DFT results

The recoil ejection of F from the surface of Si(111) with an on-top Cl monolayer (one per top Si) in which F replaces Cl at an areal density of 0.9 nm⁻² (F atom 0.46 Å below the topmost atom, with 1 F-Si bond to the surface, recoil along the outward surface normal, 1.15 nm² cell, 0 K) was studied in r2SCAN molecular dynamics (remark: this method missed its lab check on differences between elements' cohesive energies; from the kinematics of one elastic head-on hit from behind, so not a sputtering threshold), where its E_min for He ions to deliver the threshold recoil equals 11.5 eV, its E_min for Ne ions to deliver the threshold recoil equals 6.61 eV, its E_min for Ar ions to deliver the threshold recoil equals 7.56 eV, its E_min for Kr ions to deliver the threshold recoil equals 11.0 eV, its E_min for Xe ions to deliver the threshold recoil equals 15.0 eV and its threshold electron energy for knock-on ejection equals 54.3 keV.

The recoil ejection of O from the surface of clean Al(111) + 10.9 O/nm² (O atom 0.02 Å below the topmost atom, with 3 O-Al bonds to the surface, recoil along the outward surface normal, 0.83 nm² cell, 0 K) was studied in r2SCAN molecular dynamics (remark: this method missed its lab check on differences between elements' cohesive energies; from the kinematics of one elastic head-on hit from behind, so not a sputtering threshold), where its E_min for He ions to deliver the threshold recoil equals 16.6 eV, its E_min for Ne ions to deliver the threshold recoil equals 10.7 eV, its E_min for Ar ions to deliver the threshold recoil equals 13.0 eV, its E_min for Kr ions to deliver the threshold recoil equals 19.7 eV, its E_min for Xe ions to deliver the threshold recoil equals 27.4 eV and its threshold electron energy for knock-on ejection equals 72.2 keV.

The recoil ejection of Mg from the surface of MgO(100) after 0.7 per nm² O-to-2 Cl replacements on the bare surface (kick along the outward normal to Mg, 4 Mg-O and 1 Mg-Cl bonds to the surface, 2.45 Å below the highest atom, 1.41 nm² cell at 0 K) was studied in r2SCAN molecular dynamics (remark: not checked against measurements; it passes close to another atom; from the kinematics of one elastic head-on hit from behind, so not a sputtering threshold), where its E_min for He ions to deliver the threshold recoil equals 25.1 eV, its E_min for Ne ions to deliver the threshold recoil equals 12.3 eV, its E_min for Ar ions to deliver the threshold recoil equals 12.9 eV, its E_min for Kr ions to deliver the threshold recoil equals 17.5 eV, its E_min for Xe ions to deliver the threshold recoil equals 23.1 eV and its threshold electron energy for knock-on ejection equals 121 keV.